Cu replacing Al at the coincidence-site interface joining the (110) face of NiAl to a graphene bilayer, energetically preferred site, 1.04 nm² of interface per solute atom, supercell of 9:20 surface unit cells, rotated 30°, graphene strain 0.8% and -1.2%
functional: r2SCAN+rVV10
remark: an idealized interface, with no sites tried inside the graphene
closest Cu-Ni separation at the solute atom: 2.42 Å
closest Cu-Al separation at the solute atom: 2.78 Å
atoms-in-molecules (AIM) charge of the Cu solute atom: -0.10 e
Voronoi atomic volume of segregated Cu: 11.5 Å3